DFT results

formula & system & theory & remark & result \\
\hline
a 5-atom Cu cluster on graphene & lowest form found, unreacted with the surface & r2SCAN+rVV10 & this method missed its lab check & average adatom–adatom binding energy per atom of the cluster, isolated-adatom reference (positive = attractive) 1.53 eV; energy cost of splitting off one atom as an isolated adatom 2.08 eV; excess energy per atom relative to the bulk metal 1.98 eV; average binding energy per atom of the supported cluster, free-atom reference (positive = bound) 2.16 eV; energy cost of dividing into two surface-bound clusters with 3 and 2 atoms 1.89 eV \\
2-atom In cluster on Ru(0001), with a full layer of H in fcc hollows & putative global minimum, unreacted with the surface & RPBE & the same calculation in r2SCAN+rVV10 missed its lab check & average adatom–adatom binding energy per atom of the cluster, isolated-adatom reference (positive = attractive) -0.04 eV; energy cost of splitting off one atom as an isolated adatom -0.08 eV; average binding energy per atom of the supported cluster, free-atom reference (positive = bound) 1.86 eV \\
Ag_4 on clean α-Al2O3(0001) & putative global minimum, unreacted with the surface & DFT (PBEsol) & the same calculation in r2SCAN+rVV10 missed its lab check; the flat form isn't level & average adatom–adatom binding energy per atom of the cluster, isolated-adatom reference (positive = attractive) 1.31 eV; energy cost of splitting off one atom as an isolated adatom 2.14 eV; excess energy per atom relative to the bulk metal 1.10 eV; average binding energy per atom of the supported cluster, free-atom reference (positive = bound) 1.99 eV; energy cost of dividing into two surface-bound clusters with 2 and 2 atoms 0.91 eV \\
a 3-atom Mn cluster on monolayer MoS2 & lowest form found, unreacted with the surface & rev-vdW-DF2 & the same calculation in r2SCAN+rVV10 missed its lab check; rests on an intact structure that is metastable against reacting with the surface; its magnetic state differs between methods & average adatom–adatom binding energy per atom of the cluster, isolated-adatom reference (positive = attractive) 0.84 eV; energy cost of splitting off one atom as an isolated adatom 1.45 eV; average binding energy per atom of the supported cluster, free-atom reference (positive = bound) 1.82 eV \\
2-atom Pd cluster on the bare m-HfO2(-111) surface & putative global minimum, unreacted with the surface & HSE06+D3(BJ)//r2SCAN+rVV10 & the same calculation in r2SCAN+rVV10 missed its lab check & average adatom–adatom binding energy per atom of the cluster, isolated-adatom reference (positive = attractive) 0.05 eV; energy cost of splitting off one atom as an isolated adatom 0.10 eV; average binding energy per atom of the supported cluster, free-atom reference (positive = bound) 1.96 eV \\
a 3-atom Co cluster on θ-TaN(0001), with a full layer of NH in the places of the next N & lowest form found, unreacted with the surface & DFT (PBEsol) & the same calculation in r2SCAN+rVV10 missed its lab check; an idealized termination & average adatom–adatom binding energy per atom of the cluster, isolated-adatom reference (positive = attractive) 0.70 eV; excess energy per atom relative to the bulk metal 1.51 eV; average binding energy per atom of the supported cluster, free-atom reference (positive = bound) 4.31 eV \\
a 6-atom Cu cluster on bare Si(100), with buckled dimers (p(2×2)) & lowest form found, unreacted with the surface & rev-vdW-DF2 & the same calculation in r2SCAN+rVV10 missed its lab check & average adatom–adatom binding energy per atom of the cluster, isolated-adatom reference (positive = attractive) 0.37 eV; excess energy per atom relative to the bulk metal 0.36 eV; average binding energy per atom of the supported cluster, free-atom reference (positive = bound) 3.24 eV; energy cost of dividing into two surface-bound clusters with 4 and 2 atoms 0.89 eV; energy cost of dividing into two surface-bound clusters with 3 and 3 atoms 0.75 eV \\
a 5-atom Mo cluster on Cu(100) & lowest form found, unreacted with the surface & r2SCAN+rVV10 & this method missed its lab check; rests on an intact structure that is metastable against reacting with the surface & average adatom–adatom binding energy per atom of the cluster, isolated-adatom reference (positive = attractive) 1.48 eV; energy cost of splitting off one atom as an isolated adatom 1.17 eV; excess energy per atom relative to the bulk metal 1.84 eV; average binding energy per atom of the supported cluster, free-atom reference (positive = bound) 4.15 eV; energy cost of dividing into two surface-bound clusters with 3 and 2 atoms 1.54 eV \\
a 6-atom Ag cluster on bare GaAs(110) & lowest form found, unreacted with the surface & HSE06+D3(BJ)//r2SCAN+rVV10 & the same calculation in r2SCAN+rVV10 missed its lab check; a larger cell may hold a lower, longer shape; the flat form isn't level & average adatom–adatom binding energy per atom of the cluster, isolated-adatom reference (positive = attractive) 0.60 eV; average binding energy per atom of the supported cluster, free-atom reference (positive = bound) 2.35 eV; energy cost of dividing into two surface-bound clusters with 4 and 2 atoms 0.41 eV \\
6-atom Al cluster on α-cristobalite SiO2(101) at 4.9 F nm⁻² & putative global minimum, unreacted with the surface & DFT (PBEsol) & the same calculation in r2SCAN+rVV10 missed its lab check; rests on an intact structure that is metastable against reacting with the surface & average adatom–adatom binding energy per atom of the cluster, isolated-adatom reference (positive = attractive) 2.07 eV; energy cost of splitting off one atom as an isolated adatom 3.31 eV; excess energy per atom relative to the bulk metal 1.58 eV; average binding energy per atom of the supported cluster, free-atom reference (positive = bound) 2.23 eV; energy cost of dividing into two surface-bound clusters with 4 and 2 atoms 4.43 eV; energy cost of dividing into two surface-bound clusters with 3 and 3 atoms 4.15 eV \\
Rh 3-atom cluster supported on TiN(111) with a complete O layer occupying the next layer of N sites & putative global minimum, unreacted with the surface & DFT (PBEsol) & the same calculation in r2SCAN+rVV10 missed its lab check; rests on an intact structure that is metastable against reacting with the surface; an idealized termination & average adatom–adatom binding energy per atom of the cluster, isolated-adatom reference (positive = attractive) 0.39 eV; energy cost of splitting off one atom as an isolated adatom 1.17 eV; excess energy per atom relative to the bulk metal 3.00 eV; average binding energy per atom of the supported cluster, free-atom reference (positive = bound) 3.68 eV \\
Sb_4 on β-Mo2N-structured tetragonal W2N(001), bare surface & putative global minimum, unreacted with the surface & RPBE & the same calculation in r2SCAN+rVV10 missed its lab check; the surface is metastable, as it has a lower form & average adatom–adatom binding energy per atom of the cluster, isolated-adatom reference (positive = attractive) -0.63 eV; energy cost of splitting off one atom as an isolated adatom -0.25 eV; average binding energy per atom of the supported cluster, free-atom reference (positive = bound) 3.56 eV; energy cost of dividing into two surface-bound clusters with 2 and 2 atoms 1.67 eV \\
GaN(10-10)-supported Au_4 cluster (bare support) & putative global minimum, unreacted with the surface & HSE06+D3(BJ)//r2SCAN+rVV10 & the same calculation in r2SCAN+rVV10 missed its lab check; a larger cell may hold a lower, longer shape & average adatom–adatom binding energy per atom of the cluster, isolated-adatom reference (positive = attractive) 0.76 eV; average binding energy per atom of the supported cluster, free-atom reference (positive = bound) 2.76 eV; energy cost of dividing into two surface-bound clusters with 2 and 2 atoms 0.51 eV \\
cluster of 2 Pt atoms on a single layer of 1T-SnS2 & energetically lowest form found, including reactive binding to the surface & HSE06+D3(BJ)//r2SCAN+rVV10 & the same calculation in r2SCAN+rVV10 missed its lab check; it reacts with the surface, and a lower structure may well be missing & average adatom–adatom binding energy per atom of the cluster, isolated-adatom reference (positive = attractive) 0.07 eV; average binding energy per atom of the supported cluster, free-atom reference (positive = bound) 4.79 eV \\
Cu_5 cluster on 1L-MoSe2 & putative global minimum, unreacted with the surface & r2SCAN+rVV10 & this method missed its lab check & average adatom–adatom binding energy per atom of the cluster, isolated-adatom reference (positive = attractive) 0.82 eV; energy cost of splitting off one atom as an isolated adatom 1.30 eV; excess energy per atom relative to the bulk metal 1.70 eV; average binding energy per atom of the supported cluster, free-atom reference (positive = bound) 2.44 eV; energy cost of dividing into two surface-bound clusters with 3 and 2 atoms 1.81 eV \\
5-atom W cluster on the Ta(110) surface & putative global minimum, unreacted with the surface & RPBE & the same calculation in r2SCAN+rVV10 missed its lab check & average adatom–adatom binding energy per atom of the cluster, isolated-adatom reference (positive = attractive) 0.55 eV; energy cost of splitting off one atom as an isolated adatom 0.55 eV; excess energy per atom relative to the bulk metal 1.02 eV; average binding energy per atom of the supported cluster, free-atom reference (positive = bound) 6.63 eV; energy cost of dividing into two surface-bound clusters with 3 and 2 atoms 1.14 eV \\